Computed values

Crystal, Case, Functional, Remark, Result
"Cl_i defect in amorphous In-Ga-Zn oxide, cation ratio In:Ga:Zn = 3:2:1", "position occupied in the -1 charge state by chloride, with bond distances of 2.33 Å (Ga–Cl) and 2.79 Å (In–Cl), εF at the CBM, Cl chemical potential taken from ½Cl2", HSE06 (relaxed in HSE06), a learned potential made the glass; not checked against measurements; one site in one model, E_f (q = -1) -1.14 eV
dissociative electron attachment to gas-phase (CF3)2C=CH2 giving H⁻ + (CF3)2CCH, parent molecule: hexafluoroisobutene, ωB97M-V//ωB97X-D3(BJ), not checked against measurements, 0 K thermochemical limit for the reaction 4.12 eV